Calculated properties

Q: What does DFT-HSE06 give for the Cd–F complex (Cd_Ga–F_N) in GaN (ground-state structure at each charge state q) (remark: not checked against measurements)?
A: The Fermi level above EV at which the stable charge state changes between +1 and -1, for a hydrostatic volume change of -1.5% is 3.089 eV, the Fermi level above EV at which the stable charge state changes between +1 and -1, for a hydrostatic volume change of +1.5% is 3.089 eV, the thermodynamic transition level ε(+1/-1) relative to the valence band maximum under -2% biaxial strain in the (001) plane is 2.884 eV, the ε(+1/-1) − E_VBM for the lowest-energy orientation under [100] uniaxial stress at -1% strain is 3.016 eV and the ε(+1/-1) − E_VBM for the lowest-energy orientation under [100] uniaxial stress at +1% strain is 3.081 eV.

Q: What does DFT-HSE06 give for the Se–Se complex (Se_Si–Se_Si) in Si (ground-state structure at each charge state q)?
A: The Fermi level above EV at which the stable charge state changes between +1 and 0, for a hydrostatic volume change of -1.5% is 0.979 eV, the Fermi level above EV at which the stable charge state changes between +1 and 0, for a hydrostatic volume change of +1.5% is 1.012 eV, the charge transition level ε(+1/0) relative to the VBM at -2% biaxial strain in the (001) plane, most favorable defect orientation is 0.832 eV, the ε(+1/0) − E_VBM for the lowest-energy orientation under [110] uniaxial stress at -1% strain is 0.927 eV and the ε(+1/0) − E_VBM for the lowest-energy orientation under [110] uniaxial stress at +1% strain is 0.984 eV.

Task: estimate the DFT-HSE06 result for the Hf–Mg complex (Hf_Si–Mg_Si) in beta-Si₃N₄ (ground-state structure at each charge state q) (remark: the supercell may bias an open shell's anisotropy; its two charges lie on unlike sites or axes; not checked against measurements).
Answer: Fermi level above EV at which the stable charge state changes between 0 and -1, for a hydrostatic volume change of -1.5% 0.868 eV, Fermi level above EV at which the stable charge state changes between 0 and -1, for a hydrostatic volume change of +1.5% 0.791 eV, thermodynamic transition level ε(0/-1) relative to the valence band maximum under -2% biaxial strain in the (001) plane 0.476 eV, thermodynamic transition level ε(0/-1) relative to the valence band maximum under +2% biaxial strain in the (001) plane 1.218 eV, ε(0/-1) − E_VBM for the lowest-energy orientation under [100] uniaxial stress at -1% strain 0.723 eV and ε(0/-1) − E_VBM for the lowest-energy orientation under [100] uniaxial stress at +1% strain 0.857 eV

Q: What does DFT-HSE06 give for the Y–O complex (Y_La–Oᵢ) in A-type La₂O₃ (ground-state structure at each charge state q) (remark: not checked against measurements)?
A: The Fermi level above EV at which the stable charge state changes between 0 and -2, for a hydrostatic volume change of -1.5% is 2.379 eV, the Fermi level above EV at which the stable charge state changes between 0 and -2, for a hydrostatic volume change of +1.5% is 2.262 eV, the thermodynamic transition level ε(0/-2) relative to the valence band maximum under -2% biaxial strain in the (001) plane is 2.357 eV, the thermodynamic transition level ε(0/-2) relative to the valence band maximum under +2% biaxial strain in the (001) plane is 2.167 eV, the ε(0/-2) − E_VBM for the lowest-energy orientation under [100] uniaxial stress at -1% strain is 2.299 eV and the ε(0/-2) − E_VBM for the lowest-energy orientation under [100] uniaxial stress at +1% strain is 2.310 eV.